Simulation summary

With MACE-MPA-0 (machine-learned potential), we obtain for SnC4Si (P3m1) a mean atomic volume of 10.3 Å3/atom.
With HSE06@PBE, we obtain for Ge3Si3N8 (No. 174) a computed electronic band gap of 4.50 eV.
With PBE0, we obtain for Mg3Cd3As4 (No. 111) (with the lattice vectors of Mg3Cd3P4) a computed smallest valence-to-conduction band gap at the same k-point of 1.618 eV.
With BLYP, we obtain for Rb3As5O9 (P31m) an effective mass of electrons of 0.64 m0.